DFT results

We ran r2SCAN+rVV10 on BiAg2Cs4Sb (space group Amm2) and found that its Ag–Sb nearest-neighbor distance is 2.69 Å, its Ag–Bi nearest-neighbor distance is 2.77 Å, its smallest cesium–cesium separation d_min is 3.87 Å and its Cs–Ag nearest-neighbor distance is 3.88 Å. We ran r2SCAN+rVV10 on CuInSnSe4 (space group Imma) and found that its Cu–Se nearest-neighbor distance is 2.40 Å, its Sn–Se nearest-neighbor distance is 2.70 Å and its In–Se nearest-neighbor distance is 2.72 Å. We ran r2SCAN+rVV10 on Sn5EuI12 (space group C2/m) and found that its Sn–I nearest-neighbor distance is 3.18 Å and its Eu–I nearest-neighbor distance is 3.22 Å. We ran r2SCAN+rVV10 on ordered TlMg0.5Hg0.5I3 (space group R3) and found that its Hg–I nearest-neighbor distance is 2.76 Å, its Mg–I nearest-neighbor distance is 2.77 Å and its Tl–I nearest-neighbor distance is 3.39 Å. When Al2InAu4La (space group R-3m) is calculated with r²SCAN, the Au–Al nearest-neighbor distance is 2.62 Å, the Au–In nearest-neighbor distance is 2.92 Å and the La–Au nearest-neighbor distance is 3.18 Å. When Co5TaSc2B2 (space group P4/mbm) is calculated with r²SCAN, the Co–B nearest-neighbor distance is 2.09 Å, the Ta–Co nearest-neighbor distance is 2.56 Å and the Sc–B nearest-neighbor distance is 2.58 Å. We ran r2SCAN+rVV10 on HgPbRbBr5 (space group C2/c) and found that its Hg–Br nearest-neighbor distance is 2.62 Å, its Pb–Br nearest-neighbor distance is 2.92 Å and its Rb–Br nearest-neighbor distance is 3.35 Å. We ran r2SCAN+rVV10 on Cd3Ba4Li2P6 (space group Cmcm) and found that its smallest phosphorus–phosphorus separation d_min is 2.26 Å, its Li–P nearest-neighbor distance is 2.51 Å, its Cd–P nearest-neighbor distance is 2.62 Å and its Ba–P nearest-neighbor distance is 3.21 Å. When Sr3NI3 (space group C2/m) is calculated with r2SCAN+rVV10, the Sr–N nearest-neighbor distance is 2.28 Å and the Sr–I nearest-neighbor distance is 3.32 Å. When C16H20FeLiN (space group P-1) is calculated with r2SCAN+rVV10, the C–H nearest-neighbor distance is 1.08 Å, the smallest carbon–carbon separation d_min is 1.43 Å, the C–N nearest-neighbor distance is 1.46 Å, the Fe–C nearest-neighbor distance is 1.99 Å and the Li–N nearest-neighbor distance is 2.06 Å. When Co2CaC2 (space group I4/mmm) is calculated with r²SCAN, the Co–C nearest-neighbor distance is 1.92 Å and the Ca–C nearest-neighbor distance is 2.85 Å. We ran r2SCAN+rVV10 on Ba6SbI3Br2 (space group C2/m) and found that its Ba–Br nearest-neighbor distance is 3.33 Å, its Ba–Sb nearest-neighbor distance is 3.34 Å and its Ba–I nearest-neighbor distance is 3.50 Å.